Relaxed structures from a DFT study of N on O's site next to interstitial H in Al2O3 (C2/m)

They can include metastable forms and reference structures, such as a clean host or a free molecule. Learned potentials proposed many of the starting structures, and made any amorphous part.

A periodic cell (Al76HNO113, charge +2), relaxed in HSE06:
191
Lattice="1.3653 11.6324 -5.4461 -10.4372 5.8162 -5.4461 3.1706 7.2702 10.8922" pbc="T T T"
Al -8.407 14.572 -9.277
Al -8.402 17.464 -9.273
O -8.032 11.581 -7.663
O -7.999 14.536 -7.574
O -7.993 17.444 -7.565
Al -5.19 13.106 -7.059
Al -5.206 16.004 -7.048
O -4.226 11.667 -6.767
O -4.261 14.554 -6.767
Al -8.321 13.085 -6.456
Al -8.348 10.185 -6.444
Al -2.419 14.551 -6.439
Al -8.321 15.993 -6.431
O -6.498 10.187 -5.822
O -0.577 11.642 -5.81
O -6.496 13.07 -5.831
O -6.488 15.99 -5.786
O -6.487 18.899 -5.787
O -8.486 8.74 -5.118
O -2.58 10.187 -5.082
O -8.483 11.635 -5.115
O -2.569 13.093 -5.084
O -8.469 14.546 -5.067
O -2.582 15.996 -5.073
Al -0.741 13.093 -4.451
Al -6.668 5.83 -4.449
Al -6.661 8.731 -4.448
Al -0.746 10.19 -4.442
Al -6.654 11.642 -4.447
Al -6.643 14.545 -4.444
Al -6.644 17.446 -4.45
Al -6.636 20.349 -4.44
O -4.821 8.744 -4.135
O 1.094 10.199 -4.121
O -4.809 11.623 -4.139
O 1.099 13.097 -4.126
O -4.807 14.533 -4.118
O -4.814 17.441 -4.098
Al -3.897 7.282 -3.834
Al -3.86 10.179 -3.822
Al -3.869 13.077 -3.85
Al -3.878 15.99 -3.833
O -6.976 4.376 -3.309
O -6.979 7.284 -3.32
O -1.07 8.734 -3.312
O -6.982 10.187 -3.324
O -1.062 11.641 -3.315
O -6.96 13.094 -3.316
O -1.063 14.548 -3.32
O -6.913 16.027 -3.263
O -6.91 18.862 -3.261
O -6.956 21.797 -3.305
O -3.475 4.37 -2.134
O -3.477 7.268 -2.132
O -3.466 10.173 -2.124
O -3.482 13.083 -2.139
O -3.571 16.033 -2.092
O -3.57 18.856 -2.088
Al -0.669 5.822 -1.615
Al -6.572 7.274 -1.609
Al -0.662 8.725 -1.607
Al -6.565 10.173 -1.616
Al -0.656 11.624 -1.611
Al -6.564 13.066 -1.607
Al -0.626 14.522 -1.631
Al -6.639 15.926 -1.559
Al -0.613 17.436 -1.614
Al -6.64 18.969 -1.558
Al -6.557 21.83 -1.601
O 0.275 4.367 -1.362
O -5.637 5.822 -1.314
O 0.282 7.268 -1.335
O -5.629 8.722 -1.325
O 0.281 10.173 -1.317
O -5.623 11.623 -1.326
O 0.29 13.071 -1.32
O -5.636 14.535 -1.291
O 0.292 15.976 -1.305
O -5.635 20.358 -1.285
Al -3.795 5.819 -0.993
Al -3.789 8.718 -0.994
Al -3.783 11.62 -1.001
Al 2.124 13.079 -0.987
Al -3.786 14.511 -1.009
Al -3.788 20.379 -1.001
Al -3.676 17.444 -0.92
O -5.787 17.448 -0.753
O -1.952 2.918 -0.372
O -1.958 5.815 -0.367
O -1.958 8.715 -0.366
O -7.851 10.171 -0.361
O -1.956 11.631 -0.369
O -7.865 13.079 -0.372
O -1.94 14.534 -0.402
O -1.902 17.442 -0.322
O -3.949 7.261 0.374
O -3.944 10.173 0.361
O 1.966 11.627 0.388
O -3.937 13.092 0.359
O 1.97 14.526 0.386
O -3.872 15.992 0.391
O -3.873 18.899 0.396
O -3.94 21.805 0.369
N -6.114 17.448 0.763
Al -2.047 15.893 0.925
Al -2.055 18.999 0.937
Al -2.111 4.363 0.988
Al -2.117 7.261 0.988
Al -2.12 10.163 0.988
Al -8.01 11.619 0.996
Al -2.111 13.049 0.991
O -0.267 4.364 1.31
O -0.278 7.263 1.313
O -6.168 8.713 1.337
O -0.285 10.172 1.319
O -6.173 11.616 1.319
O -0.278 13.087 1.315
O -6.191 14.493 1.292
O -0.275 16.008 1.345
O -6.189 20.406 1.299
O -0.283 18.885 1.355
Al -5.261 15.932 1.521
Al -5.262 18.966 1.526
Al 0.672 2.913 1.606
Al 0.667 5.817 1.6
Al -5.241 7.258 1.617
Al 0.652 8.719 1.6
Al -5.233 10.168 1.605
Al 0.65 11.627 1.608
Al -5.234 13.058 1.603
Al 0.665 14.535 1.612
Al 0.699 17.448 1.618
O -2.433 5.809 2.144
O -2.446 8.708 2.125
O -2.442 11.619 2.125
O -2.408 14.535 2.112
O -2.411 20.364 2.123
O -2.467 17.449 2.235
H -3.426 17.429 2.374
O -4.859 16.058 3.223
O 1.072 2.901 3.318
O 1.06 5.811 3.31
O 1.043 8.717 3.307
O -4.843 10.177 3.316
O 1.038 11.633 3.317
O -4.83 13.099 3.306
O 1.056 14.543 3.314
O 1.069 17.454 3.326
O 1.082 20.372 3.313
Al -2.014 8.72 3.814
Al -2.05 11.63 3.83
Al -2.034 14.54 3.825
Al -1.923 17.459 4.007
O -1.088 7.27 4.139
O -1.112 10.18 4.119
O -6.982 11.643 4.127
O -1.117 13.085 4.119
O -6.983 14.555 4.102
O -1.066 15.975 4.126
Al 0.771 4.353 4.45
Al 0.754 7.263 4.445
Al 0.704 10.166 4.432
Al -5.151 11.647 4.449
Al 0.702 13.096 4.438
Al -5.155 14.552 4.432
Al 0.773 15.994 4.459
Al 0.787 18.922 4.456
O -3.315 8.721 5.053
O 2.493 10.137 5.058
O -3.333 11.638 5.083
O 2.495 13.125 5.062
O -3.337 14.573 5.054
O 2.58 16.002 5.082
O 0.599 5.804 5.81
O 0.568 8.708 5.82
O 0.547 11.635 5.811
O -5.311 13.1 5.806
O 0.573 14.553 5.824
Al 2.393 8.701 6.438
Al -3.487 10.213 6.448
Al 2.333 11.634 6.382
Al 2.395 14.562 6.446
O -1.656 10.177 6.766
O -1.664 13.101 6.763
Al -0.713 8.728 7.065
Al -0.742 11.642 7.062
O 2.172 10.2 7.548
O 2.101 7.259 7.578
O 2.173 13.066 7.553
Al 2.519 7.279 9.281
Al 2.502 10.184 9.272

A periodic cell (Al76HNO113), relaxed in HSE06:
191
Lattice="1.3653 11.6324 -5.4461 -10.4372 5.8162 -5.4461 3.1706 7.2702 10.8922" pbc="T T T"
Al -8.413 14.539 -9.279
Al -8.419 17.448 -9.279
O -8.011 11.628 -7.573
O -8.012 14.53 -7.573
O -8.017 17.421 -7.575
Al -5.202 13.081 -7.056
Al -5.201 15.985 -7.055
O -4.267 11.628 -6.767
O -4.265 14.533 -6.768
Al -8.324 10.173 -6.445
Al -8.325 13.08 -6.437
Al -2.426 14.536 -6.448
Al -8.325 15.983 -6.44
O -6.492 10.175 -5.808
O -0.603 11.624 -5.822
O -6.495 13.081 -5.81
O -6.492 15.987 -5.81
O -6.473 18.889 -5.803
O -8.487 8.723 -5.1
O -2.582 10.174 -5.082
O -8.482 11.624 -5.073
O -2.587 13.083 -5.083
O -8.483 14.536 -5.078
O -2.584 15.991 -5.082
Al -6.639 8.724 -4.46
Al -0.752 10.173 -4.454
Al -0.771 13.076 -4.461
Al -6.651 14.54 -4.45
Al -6.651 5.817 -4.447
Al -6.651 11.631 -4.447
Al -6.646 17.45 -4.449
Al -6.652 20.358 -4.445
O 1.056 13.06 -4.168
O -4.803 8.725 -4.128
O 1.087 10.174 -4.125
O -4.809 11.632 -4.123
O -4.81 14.541 -4.124
O -4.806 17.449 -4.121
Al -3.873 7.269 -3.837
Al -3.872 10.179 -3.835
Al -3.877 13.087 -3.834
Al -3.875 15.994 -3.834
O -6.961 4.362 -3.315
O -6.94 7.277 -3.302
O -1.065 8.72 -3.316
O -6.94 10.172 -3.301
O -1.073 11.625 -3.318
O -6.96 13.086 -3.315
O -1.062 14.538 -3.324
O -6.962 15.995 -3.317
O -6.959 18.901 -3.312
O -6.958 21.815 -3.312
H -8.318 8.726 -2.336
N -9.314 8.724 -2.18
O -3.474 4.358 -2.133
O -3.482 7.271 -2.129
O -3.479 10.181 -2.126
O -3.468 13.092 -2.13
O -3.471 15.996 -2.129
O -3.474 18.905 -2.125
Al -0.665 5.812 -1.611
Al -6.529 7.255 -1.59
Al -0.662 8.72 -1.611
Al -6.528 10.197 -1.59
Al -0.661 11.631 -1.614
Al -6.564 13.097 -1.608
Al -0.668 14.54 -1.615
Al -6.563 15.999 -1.611
Al -0.664 17.448 -1.614
Al -6.561 18.905 -1.607
Al -6.561 21.814 -1.606
O 0.271 4.355 -1.333
O -5.617 5.796 -1.315
O 0.271 7.265 -1.32
O -5.62 8.726 -1.308
O 0.27 10.174 -1.32
O -5.613 11.654 -1.314
O 0.273 13.088 -1.331
O -5.625 14.547 -1.322
O 0.272 15.991 -1.332
O -5.626 17.451 -1.319
O -5.627 20.359 -1.316
Al -3.782 5.812 -0.998
Al -3.78 8.726 -0.99
Al -3.777 11.64 -0.992
Al 2.115 13.068 -0.994
Al -3.785 14.544 -0.994
Al -3.786 17.45 -0.994
Al -3.788 20.359 -0.991
O -1.966 2.904 -0.378
O -1.966 5.82 -0.375
O -1.957 8.725 -0.367
O -7.838 10.194 -0.357
O -1.953 11.634 -0.367
O -7.857 13.093 -0.366
O -1.956 14.542 -0.367
O -1.956 17.449 -0.366
O -3.947 7.272 0.367
O -3.943 10.182 0.369
O 1.958 11.63 0.367
O -3.94 13.091 0.368
O 1.964 14.541 0.387
O -3.943 15.996 0.365
O -3.945 18.903 0.369
O -3.946 21.813 0.371
Al -2.135 4.367 0.987
Al -2.118 7.272 0.995
Al -2.113 10.181 0.996
Al -8.011 11.633 0.997
Al -2.111 13.089 0.995
Al -2.113 15.995 0.994
Al -2.114 18.902 0.995
O -0.309 4.385 1.277
O -0.279 7.272 1.319
O -6.173 8.727 1.328
O -0.274 10.18 1.321
O -6.169 11.636 1.326
O -0.273 13.087 1.319
O -6.173 14.541 1.319
O -0.274 15.993 1.318
O -6.176 17.448 1.32
O -0.274 18.901 1.32
O -6.176 20.354 1.324
Al 0.589 2.906 1.523
Al 0.652 5.813 1.613
Al -5.238 7.272 1.615
Al 0.658 8.723 1.611
Al -5.237 10.18 1.616
Al 0.662 11.633 1.61
Al -5.235 13.089 1.612
Al 0.663 14.54 1.613
Al -5.239 15.995 1.606
Al 0.661 17.446 1.607
Al -5.24 18.901 1.612
O -2.438 5.82 2.128
O -2.429 8.727 2.129
O -2.427 11.635 2.129
O -2.426 14.541 2.129
O -2.427 17.448 2.129
O -2.428 20.355 2.13
O 1.054 5.842 3.316
O 1.059 8.731 3.316
O -4.839 10.181 3.323
O 1.059 11.635 3.316
O -4.838 13.089 3.32
O 1.057 14.539 3.32
O -4.832 15.994 3.309
O 1.056 17.443 3.314
O 1.056 20.352 3.313
Al -2.032 8.726 3.836
Al -2.031 11.633 3.836
Al -2.029 14.539 3.835
Al -2.03 17.445 3.835
O -1.098 7.272 4.125
O -1.096 10.179 4.125
O -6.993 11.637 4.129
O -1.095 13.086 4.126
O -6.995 14.544 4.113
O -1.095 15.992 4.125
Al 0.746 10.182 4.449
Al -5.153 14.543 4.447
Al 0.744 18.896 4.445
Al 0.749 4.38 4.452
Al 0.745 7.28 4.45
Al -5.154 11.635 4.456
Al 0.747 13.086 4.451
Al 0.746 15.992 4.452
O -3.324 8.726 5.082
O 2.579 10.18 5.076
O -3.324 11.635 5.083
O 2.579 13.086 5.08
O -3.321 14.542 5.085
O 2.578 15.992 5.08
O 0.592 5.818 5.811
O 0.589 8.725 5.809
O 0.589 11.633 5.809
O -5.311 13.094 5.82
O 0.591 14.538 5.812
Al 2.422 8.723 6.436
Al -3.481 10.178 6.442
Al 2.421 11.633 6.436
Al 2.421 14.538 6.441
O -1.64 10.177 6.766
O -1.639 13.086 6.768
Al -0.706 8.723 7.053
Al -0.704 11.631 7.054
O 2.109 7.271 7.574
O 2.103 10.177 7.565
O 2.107 13.084 7.574
Al 2.505 7.272 9.282
Al 2.498 10.177 9.269

A periodic cell (Al76HNO113, charge -2), relaxed in HSE06:
191
Lattice="1.3653 11.6324 -5.4461 -10.4372 5.8162 -5.4461 3.1706 7.2702 10.8922" pbc="T T T"
Al -8.418 14.545 -9.282
Al -8.424 17.45 -9.278
O -8.059 11.664 -7.597
O -8.031 14.552 -7.577
O -8.023 17.451 -7.571
Al -5.191 13.011 -7.056
Al -5.185 15.964 -7.061
O -4.257 14.502 -6.777
Al -8.276 10.186 -6.43
Al -8.327 13.083 -6.432
Al -2.417 14.523 -6.446
Al -8.322 15.994 -6.44
O -0.602 11.629 -5.798
O -6.496 13.14 -5.831
O -6.484 16.001 -5.821
O -6.488 18.901 -5.814
N -6.531 10.217 -5.743
O -8.542 8.655 -5.051
O -2.555 10.188 -5.062
O -8.542 11.721 -5.067
O -2.579 13.094 -5.084
O -8.487 14.566 -5.08
O -2.578 15.995 -5.085
Al -6.653 5.839 -4.453
Al -6.668 8.779 -4.491
Al -6.658 11.578 -4.477
Al -0.754 13.085 -4.464
Al -6.642 14.52 -4.471
Al -6.64 17.439 -4.464
Al -0.76 10.188 -4.441
Al -6.654 20.352 -4.45
O -4.808 8.707 -4.079
O 1.077 10.18 -4.117
O -4.798 11.651 -4.085
O 1.066 13.082 -4.094
O -4.8 14.547 -4.129
O -4.802 17.448 -4.133
Al -3.894 10.176 -3.862
Al -3.871 7.266 -3.847
Al -3.868 13.091 -3.835
Al -3.868 15.995 -3.839
O -6.953 4.361 -3.319
O -6.974 7.272 -3.303
O -1.061 8.727 -3.312
O -1.069 11.642 -3.308
O -6.957 13.085 -3.328
O -1.07 14.546 -3.328
O -6.954 15.989 -3.327
O -6.95 18.889 -3.324
O -6.953 21.805 -3.318
O -7.032 10.178 -3.241
O -3.474 4.352 -2.129
O -3.469 7.259 -2.129
O -3.479 10.176 -2.137
O -3.469 13.089 -2.13
O -3.487 15.997 -2.132
O -3.479 18.908 -2.139
Al -0.65 5.826 -1.597
Al -6.558 7.262 -1.618
Al -0.669 8.739 -1.608
Al -6.562 10.169 -1.585
Al -0.659 11.644 -1.613
Al -6.56 13.076 -1.628
Al -0.658 14.552 -1.627
Al -6.555 15.986 -1.622
Al -0.657 17.461 -1.621
Al -6.573 18.891 -1.612
Al -6.562 21.799 -1.613
O 0.263 4.388 -1.274
O -5.626 5.8 -1.319
O 0.257 7.295 -1.315
O -5.624 8.713 -1.295
O 0.267 10.19 -1.316
O -5.628 11.628 -1.305
O 0.272 13.096 -1.324
O -5.623 14.533 -1.333
O 0.274 16.005 -1.326
O -5.624 17.443 -1.336
O -5.633 20.344 -1.33
Al -3.786 5.81 -1
Al -3.788 8.723 -1.009
Al -3.791 11.631 -1.007
Al 2.112 13.089 -0.988
Al -3.777 14.538 -0.993
Al -3.778 17.451 -0.995
Al -3.792 20.354 -0.994
O -1.946 2.912 -0.374
O -1.961 5.823 -0.364
O -1.964 8.731 -0.365
O -1.954 11.625 -0.374
O -7.859 13.083 -0.381
O -1.956 14.54 -0.413
O -1.958 17.455 -0.41
O -7.862 10.177 -0.35
O -3.947 18.915 0.346
O -3.946 7.271 0.366
O -3.946 10.177 0.367
O 1.966 11.626 0.366
O -3.944 13.071 0.352
O 1.959 14.536 0.375
O -3.948 15.99 0.377
O -3.953 21.805 0.366
Al -2.111 4.361 0.982
Al -2.125 7.272 0.995
Al -2.118 10.175 0.999
Al -8.016 11.629 0.993
Al -2.084 13.057 0.961
Al -2.111 15.991 1.019
Al -2.087 18.92 0.978
O -0.287 4.364 1.35
O -0.299 7.282 1.338
O -6.176 8.726 1.322
O -0.272 10.173 1.322
O -6.174 11.63 1.32
O -0.237 13.06 1.291
O -6.175 14.519 1.278
O -0.252 15.99 1.311
O -6.173 17.461 1.28
O -0.237 18.916 1.289
O -6.178 20.364 1.305
Al 0.646 2.903 1.63
Al 0.646 5.825 1.617
Al -5.242 7.273 1.605
Al 0.663 8.719 1.608
Al -5.24 10.178 1.611
Al 0.679 11.617 1.613
Al -5.229 13.082 1.606
Al 0.659 14.529 1.623
Al -5.275 15.991 1.599
Al 0.66 17.45 1.624
Al -5.239 18.91 1.595
O -2.335 14.455 2.035
O -2.435 5.817 2.123
O -2.438 8.729 2.131
O -2.418 11.621 2.122
O -2.349 17.507 2.051
O -2.413 20.365 2.119
O 1.04 2.909 3.337
O 1.039 5.826 3.326
O 1.055 8.733 3.316
O -4.855 10.176 3.318
O 1.057 11.638 3.322
O -4.857 13.083 3.316
O 1.146 14.52 3.305
O -5.091 15.974 3.316
O 1.155 17.456 3.303
O 1.08 20.347 3.316
H -3.019 15.952 3.444
Al -2.022 8.754 3.834
Al -2.022 11.698 3.835
Al -2.098 14.699 3.799
Al -2.119 17.284 3.837
O -1.093 7.291 4.114
O -1.095 10.214 4.121
O -7.007 11.623 4.121
O -1.111 13.164 4.11
O -1.079 18.832 4.088
O -7.034 14.495 4.158
O -0.909 15.981 4.166
Al 0.721 13.111 4.449
Al 0.819 15.993 4.442
Al 0.719 18.874 4.443
Al 0.744 4.367 4.458
Al 0.746 7.275 4.453
Al 0.747 10.19 4.453
Al -5.159 11.637 4.459
Al -5.176 14.539 4.482
O -3.319 8.732 5.07
O 2.584 10.177 5.067
O -3.324 11.617 5.075
O 2.582 13.071 5.083
O -3.356 14.455 5.129
O 2.599 15.987 5.091
O 0.591 5.817 5.814
O 0.602 8.736 5.81
O 0.593 11.627 5.817
O -5.338 13.044 5.822
O 0.626 14.512 5.835
Al 2.431 8.722 6.432
Al -3.476 10.186 6.439
Al 2.427 11.638 6.436
Al 2.424 14.533 6.452
O -1.628 10.175 6.764
O -1.632 13.077 6.779
Al -0.687 8.728 7.061
Al -0.702 11.63 7.058
O 2.113 7.268 7.562
O 2.146 10.178 7.576
O 2.126 13.08 7.587
Al 2.473 7.25 9.279
Al 2.562 10.179 9.29

A periodic cell (Al76HNO113, charge +2), relaxed in DD-r2SCAN (33.2% exact exchange):
191
Lattice="1.3586 11.5454 -5.41 -10.3475 5.7727 -5.41 3.1359 7.2159 10.82" pbc="T T T"
Al -8.331 14.466 -9.216
Al -8.325 17.335 -9.212
O -7.957 11.496 -7.612
O -7.925 14.428 -7.525
O -7.919 17.315 -7.516
Al -5.146 13.009 -7.013
Al -5.162 15.885 -7.002
O -4.186 11.582 -6.725
O -4.221 14.447 -6.725
Al -8.274 10.11 -6.4
Al -8.249 12.988 -6.413
Al -2.394 14.443 -6.396
Al -8.249 15.874 -6.389
O -6.44 10.112 -5.784
O -0.568 11.555 -5.77
O -6.439 12.973 -5.791
O -6.431 15.871 -5.747
O -6.429 18.758 -5.748
O -8.416 8.676 -5.087
O -2.558 10.112 -5.052
O -8.412 11.549 -5.083
O -2.547 12.996 -5.053
O -8.399 14.437 -5.037
O -2.559 15.878 -5.043
Al -6.613 5.787 -4.421
Al -6.606 8.666 -4.42
Al -0.739 10.115 -4.414
Al -6.598 11.556 -4.419
Al -0.734 12.996 -4.423
Al -6.588 14.438 -4.416
Al -6.588 17.316 -4.422
Al -6.581 20.197 -4.412
O -4.781 8.679 -4.107
O 1.085 10.125 -4.092
O -4.769 11.537 -4.111
O 1.09 13.001 -4.097
O -4.767 14.425 -4.09
O -4.773 17.311 -4.071
Al -3.861 7.228 -3.809
Al -3.824 10.104 -3.797
Al -3.833 12.98 -3.825
Al -3.841 15.87 -3.808
O -6.923 4.343 -3.288
O -6.925 7.231 -3.299
O -1.065 8.67 -3.291
O -6.928 10.112 -3.303
O -1.058 11.555 -3.293
O -6.906 12.997 -3.294
O -1.059 14.44 -3.298
O -6.903 21.635 -3.284
O -6.859 15.908 -3.242
O -6.856 18.722 -3.24
O -3.442 4.338 -2.122
O -3.443 7.214 -2.12
O -3.433 10.098 -2.111
O -3.449 12.986 -2.126
O -3.538 15.914 -2.079
O -3.537 18.716 -2.075
Al -0.667 5.779 -1.605
Al -6.522 7.22 -1.6
Al -0.66 8.66 -1.598
Al -6.514 10.098 -1.606
Al -0.655 11.538 -1.601
Al -6.513 12.97 -1.597
Al -0.624 14.414 -1.62
Al -0.614 17.307 -1.603
Al -6.507 21.667 -1.591
Al -6.586 15.811 -1.55
Al -6.587 18.826 -1.548
O 0.273 4.336 -1.355
O -5.59 5.78 -1.309
O 0.279 7.215 -1.329
O -5.583 8.658 -1.319
O 0.278 10.098 -1.311
O -5.577 11.537 -1.319
O 0.288 12.974 -1.313
O -5.59 14.428 -1.283
O 0.289 15.858 -1.299
O -5.589 20.206 -1.277
Al -3.764 5.776 -0.987
Al -3.758 8.654 -0.988
Al -3.752 11.534 -0.994
Al 2.107 12.982 -0.98
Al -3.754 14.403 -1.002
Al -3.757 20.228 -0.994
Al -3.652 17.315 -0.913
O -5.738 17.318 -0.75
O -1.936 2.897 -0.367
O -1.942 5.773 -0.363
O -1.942 8.651 -0.362
O -7.787 10.095 -0.358
O -1.94 11.545 -0.365
O -7.801 12.982 -0.368
O -1.924 14.426 -0.397
O -1.889 17.313 -0.319
O -3.92 7.208 0.368
O -3.915 10.098 0.356
O 1.947 11.541 0.382
O -3.908 12.995 0.354
O 1.951 14.418 0.38
O -3.843 15.872 0.387
O -3.845 18.76 0.392
O -3.912 21.643 0.364
N -6.064 17.319 0.761
Al -2.034 15.777 0.919
Al -2.042 18.856 0.931
Al -2.097 4.332 0.981
Al -2.104 7.208 0.981
Al -2.107 10.088 0.98
Al -7.949 11.533 0.988
Al -2.098 12.954 0.983
O -0.268 4.332 1.303
O -0.28 7.209 1.306
O -6.122 8.649 1.329
O -0.286 10.097 1.312
O -6.127 11.529 1.311
O -0.279 12.99 1.308
O -6.144 14.384 1.285
O -0.275 15.89 1.338
O -0.284 18.744 1.347
O -6.143 20.255 1.292
Al -5.217 15.809 1.512
Al -5.218 18.829 1.517
Al 0.667 2.893 1.595
Al 0.662 5.774 1.589
Al -5.198 7.204 1.606
Al 0.646 8.654 1.588
Al -5.191 10.092 1.594
Al 0.645 11.541 1.597
Al -5.192 12.96 1.591
Al 0.66 14.428 1.6
Al 0.694 17.319 1.608
O -2.423 5.767 2.129
O -2.435 8.643 2.111
O -2.43 11.534 2.11
O -2.396 14.428 2.098
O -2.399 20.212 2.109
O -2.453 17.319 2.219
H -3.403 17.301 2.361
O -4.819 15.938 3.201
O 1.063 2.88 3.295
O 1.051 5.768 3.287
O 1.034 8.652 3.284
O -4.804 10.102 3.293
O 1.029 11.546 3.294
O -4.79 13.002 3.283
O 1.048 14.435 3.291
O 1.06 17.324 3.303
O 1.074 20.221 3.29
Al -2.006 8.656 3.788
Al -2.041 11.544 3.804
Al -2.025 14.432 3.8
Al -1.913 17.33 3.977
O -1.084 7.216 4.109
O -1.108 10.104 4.089
O -6.93 11.557 4.097
O -1.112 12.988 4.089
O -6.931 14.447 4.072
O -1.061 15.856 4.096
Al 0.759 4.322 4.42
Al 0.743 7.209 4.415
Al 0.694 10.091 4.402
Al -5.114 11.56 4.419
Al 0.692 12.999 4.408
Al -5.118 14.444 4.402
Al 0.763 15.875 4.429
Al 0.777 18.782 4.426
O -3.292 8.658 5.022
O 2.468 10.063 5.025
O 2.471 13.026 5.03
O -3.314 14.465 5.023
O 2.554 15.883 5.05
O -3.311 11.552 5.051
O 0.586 5.762 5.768
O 0.556 8.643 5.778
O 0.534 11.548 5.77
O -5.276 13.003 5.764
O 0.56 14.445 5.782
Al 2.304 11.547 6.339
Al 2.365 8.636 6.394
Al -3.467 10.136 6.403
Al 2.367 14.454 6.402
O -1.651 10.101 6.723
O -1.659 13.004 6.719
Al -0.711 8.664 7.018
Al -0.741 11.556 7.014
O 2.071 7.205 7.527
O 2.142 10.124 7.497
O 2.143 12.969 7.502
Al 2.485 7.225 9.219
Al 2.469 10.109 9.21

A periodic cell (Al76HNO113), relaxed in DD-r2SCAN (33.2% exact exchange):
191
Lattice="1.3586 11.5454 -5.41 -10.3475 5.7727 -5.41 3.1359 7.2159 10.82" pbc="T T T"
Al -8.333 14.431 -9.217
Al -8.338 17.318 -9.217
O -7.934 11.541 -7.522
O -7.936 14.422 -7.522
O -7.94 17.291 -7.525
Al -5.156 12.983 -7.009
Al -5.156 15.866 -7.008
O -4.225 11.541 -6.724
O -4.223 14.425 -6.725
Al -8.249 10.097 -6.401
Al -8.25 12.982 -6.393
Al -2.399 14.427 -6.404
Al -8.25 15.864 -6.396
O -6.433 10.099 -5.767
O -0.591 11.537 -5.78
O -6.435 12.983 -5.768
O -6.433 15.868 -5.769
O -6.414 18.748 -5.763
O -8.414 8.658 -5.066
O -2.558 10.098 -5.05
O -2.563 12.985 -5.051
O -2.559 15.872 -5.05
O -8.409 11.537 -5.041
O -8.41 14.428 -5.046
Al -6.593 5.773 -4.417
Al -6.581 8.659 -4.431
Al -0.743 10.098 -4.424
Al -6.593 11.544 -4.417
Al -0.762 12.978 -4.431
Al -6.593 14.431 -4.421
Al -6.589 17.319 -4.42
Al -6.594 20.206 -4.416
O -4.76 8.66 -4.098
O 1.081 10.098 -4.095
O -4.766 11.545 -4.093
O 1.051 12.962 -4.14
O -4.768 14.432 -4.094
O -4.764 17.319 -4.091
Al -3.835 7.215 -3.811
Al -3.833 10.103 -3.809
Al -3.838 12.989 -3.808
Al -3.837 15.875 -3.808
O -6.905 4.33 -3.292
O -6.882 7.222 -3.279
O -1.057 8.655 -3.293
O -6.882 10.097 -3.279
O -1.066 11.538 -3.295
O -6.904 12.989 -3.292
O -1.054 14.43 -3.301
O -6.906 15.876 -3.294
O -6.903 18.76 -3.289
O -6.902 21.653 -3.289
H -8.245 8.661 -2.326
N -9.233 8.659 -2.167
O -3.439 4.325 -2.119
O -3.447 7.217 -2.115
O -3.444 10.105 -2.112
O -3.433 12.994 -2.116
O -3.436 15.877 -2.115
O -3.439 18.764 -2.111
Al -0.66 5.769 -1.6
Al -6.477 7.2 -1.58
Al -0.658 8.655 -1.6
Al -6.475 10.122 -1.579
Al -0.656 11.544 -1.603
Al -6.511 12.999 -1.597
Al -0.662 14.431 -1.604
Al -6.51 15.88 -1.6
Al -0.66 17.319 -1.603
Al -6.508 18.764 -1.596
Al -6.509 21.651 -1.595
O 0.271 4.323 -1.325
O -5.568 5.753 -1.308
O 0.272 7.211 -1.312
O -5.572 8.661 -1.301
O 0.27 10.098 -1.313
O -5.565 11.568 -1.307
O 0.274 12.99 -1.323
O -5.577 14.439 -1.314
O 0.273 15.873 -1.324
O -5.577 17.321 -1.312
O -5.579 20.207 -1.309
Al -3.749 5.769 -0.991
Al -3.748 8.661 -0.983
Al -3.743 11.553 -0.984
Al 2.1 12.97 -0.986
Al -3.752 14.436 -0.987
Al -3.752 17.32 -0.986
Al -3.754 20.207 -0.983
O -1.948 2.883 -0.373
O -1.948 5.777 -0.37
O -1.939 8.66 -0.362
O -7.772 10.118 -0.353
O -1.935 11.547 -0.362
O -7.79 12.996 -0.36
O -1.937 14.434 -0.362
O -1.938 17.319 -0.361
O -3.916 7.218 0.363
O -3.912 10.106 0.365
O 1.941 11.543 0.363
O -3.909 12.993 0.364
O 1.946 14.433 0.382
O -3.912 15.877 0.361
O -3.914 18.762 0.365
O -3.915 21.65 0.366
Al -2.119 4.335 0.981
Al -2.102 7.218 0.988
Al -2.097 10.105 0.99
Al -7.947 11.547 0.99
Al -2.095 12.991 0.989
Al -2.097 15.876 0.987
Al -2.098 18.761 0.988
O -0.308 4.353 1.27
O -0.278 7.218 1.312
O -6.124 8.662 1.322
O -0.273 10.104 1.314
O -6.12 11.549 1.32
O -0.272 12.989 1.313
O -6.124 14.433 1.313
O -0.273 15.874 1.312
O -6.126 17.318 1.314
O -0.273 18.76 1.313
O -6.127 20.203 1.317
Al 0.584 2.885 1.511
Al 0.649 5.77 1.603
Al -5.193 7.218 1.605
Al 0.655 8.659 1.601
Al -5.192 10.105 1.606
Al 0.659 11.546 1.6
Al -5.19 12.992 1.602
Al 0.66 14.432 1.603
Al -5.194 15.876 1.596
Al 0.658 17.316 1.597
Al -5.195 18.76 1.602
O -2.424 5.777 2.114
O -2.415 8.662 2.115
O -2.413 11.548 2.116
O -2.411 14.433 2.116
O -2.413 17.318 2.115
O -2.413 20.203 2.117
O 1.048 5.799 3.294
O 1.052 8.666 3.294
O -4.797 10.106 3.301
O 1.053 11.548 3.294
O -4.796 12.991 3.298
O 1.051 14.431 3.298
O -4.79 15.874 3.288
O 1.05 17.313 3.292
O 1.05 20.2 3.291
Al -2.02 8.661 3.81
Al -2.02 11.546 3.811
Al -2.018 14.431 3.81
Al -2.019 17.315 3.81
O -1.09 7.218 4.096
O -1.088 10.104 4.096
O -6.938 11.55 4.1
O -1.088 12.988 4.097
O -6.94 14.436 4.085
O -1.088 15.873 4.096
Al 0.74 4.349 4.424
Al 0.738 7.226 4.422
Al 0.739 10.106 4.421
Al -5.113 11.549 4.428
Al 0.739 12.989 4.423
Al -5.113 14.435 4.419
Al 0.738 15.873 4.423
Al 0.736 18.755 4.417
O 2.556 10.105 5.045
O 2.556 12.988 5.049
O 2.555 15.873 5.049
O -3.299 8.661 5.051
O -3.299 11.548 5.051
O -3.296 14.434 5.053
O 0.582 5.775 5.772
O 0.579 8.66 5.769
O 0.579 11.546 5.769
O -5.272 12.996 5.78
O 0.581 14.429 5.772
Al 2.397 8.658 6.394
Al -3.458 10.102 6.399
Al 2.396 11.546 6.394
Al 2.396 14.43 6.398
O -1.632 10.102 6.724
O -1.63 12.988 6.725
Al -0.702 8.658 7.007
Al -0.7 11.544 7.007
O 2.082 7.217 7.525
O 2.076 10.102 7.516
O 2.08 12.987 7.525
Al 2.475 7.218 9.221
Al 2.467 10.101 9.207
